Simulation summary

| crystal | symmetry | system | experiment | method | remark | result |
|---|---|---|---|---|---|---|
| IrMn2 | #139 | - | - | r²SCAN | - | magnetization M 0.00 μ_B/atom |
| In2Zn2S5 | #186 | - | - | r2SCAN+rVV10 | - | mass fraction released as S in the first step 6.2 % |
| RuB2 (ruthenium diboride) | #62 | - | RuB2 (Pmmn): density = 7.567 g/cm³ (X-ray) | r2SCAN+rVV10 | - | mass density 7.81 g/cm^3; energy relative to the most stable decomposition products 110 meV/atom; cohesive energy 6.63 eV per atom |
| Eu2HF3 | #224 | - | - | r²SCAN | - | maximum local magnetic moment 6.75 μ_B; μ_0M 1.69 T; FM stabilisation energy against the most favourable competing order 6 meV per magnetic atom |
| Si2CNF | #29 | - | - | HSE06 | - | calculated band gap 5.17 eV |
| SnSrBa | #129 | - | - | HSE06 | - | calculated band gap 0.45 eV |
| FeTi | #99 | - | - | r²SCAN | the magnetic order is undecided | magnetization M 0.41 μ_B/atom |
| W2Ni5O12 | #148 | - | - | r2SCAN+U | - | maximum local magnetic moment 1.69 μ_B; μ_0M 0.00 T; Fermi-level spin polarization magnitude 0.0 %; FM stabilisation energy against the most favourable competing order -5 meV per magnetic atom |
| YHSe | P-6m2 | - | - | r2SCAN+rVV10 | - | atomic volume 16.5 A^3/atom |
| Sn2ClF7 | #99 | - | - | r2SCAN+rVV10 | - | bulk modulus B_0 37 GPa |
| beta-NaC2N3 | - | - | - | r2SCAN+rVV10 | - | E_f -0.11 eV per atom |
| IrU5Sb3 | #193 | - | - | PBE | - | maximum local magnetic moment 2.46 μ_B; μ_0M 0.72 T; Fermi-level spin polarization magnitude 65 %; FM stabilisation energy against the most favourable competing order 32 meV per magnetic atom |
| Fe2O3 | C2/m | - | Fe2O3 (hematite, R-3c): band gap = 2.1 eV (n-type) | HSE06 | - | calculated band gap 3.16 eV |
| PdZr3 | #223 | - | - | PBE | - | calculated band gap 0.00 eV |
| Rb2Ti6O13 | C2/m | - | - | HSE06 | - | calculated minimum vertical gap between the valence and conduction bands 4.56 eV; mass density 4.07 g/cm^3; energy relative to the most stable decomposition products -10 meV/atom |
| Zn3H2Cl4 | #43 | - | - | r²SCAN | - | atomic volume 24.6 A^3/atom |
| VBO4 | #141 | NSP calculation | - | r²SCAN | - | mass density 4.40 g/cm^3; cohesive energy 6.05 eV per atom |
| Al3Rh | #221 | - | - | PBE | - | mass density 5.25 g/cm^3; energy relative to the most stable decomposition products 169 meV/atom; cohesive energy 4.49 eV per atom; density of states at the Fermi level 0.33 per eV per atom |
| CrInSe2 | #194 | - | - | r²SCAN | - | degree of spin polarisation of a current flowing in the best direction 0.0 %; maximal altermagnetic spin-splitting energy 0.00 eV; mean altermagnetic spin-splitting energy ⟨ΔE⟩ 0.000 eV; energy of the lowest non-altermagnetic order relative to the lowest altermagnetic order -9.0 meV per magnetic atom |
| FeNa2O3 | #12 | - | - | r2SCAN+U | - | magnetization M 0.00 μ_B/atom |
| MnRb2F5 | #123 | - | - | r²SCAN | - | E_f -3.02 eV per atom |
| UNb3B6 | R3m | - | - | PBE | - | atomic volume 10.9 A^3/atom |
| MnCo3F12 | #15 | element: Mn | - | r2SCAN+U+V | - | average Hubbard interaction ⟨U⟩ by the linear-response (LR) method at the r2SCAN level 6.12 eV; mean extended Hubbard parameter V for metal–ligand pairs (r2SCAN, linear response) 1.30 eV |
| Bi2RbIF6 | #65 | - | - | HSE06 | - | calculated band gap 4.57 eV |